Cd6Se3Te2S [P31m]
functional: rSCAN
remark: doubtful: it includes the strain energy of another functional's geometry
ΔE_mix vs. P3m1 Cd2SeTe and P3m1 Cd2SeS: -3.667 meV/atom